{"formula": "tetragonal SeTa2", "sg": "No. 129", "xc": "r2SCAN+rVV10", "N(E) within ~0.4 eV of E_F [states/eV per atom]": 0.512}
{"formula": "orthorhombic Mo2Si8TaW", "sg": "No. 47", "case": "In_{Si} (next to 4 Mo, 5 Si and 1 Ta), In doping level: 12.5%", "xc": "GGA-PBEsol", "N(E) within ~0.4 eV of E_F [states/eV per atom]": 0.307}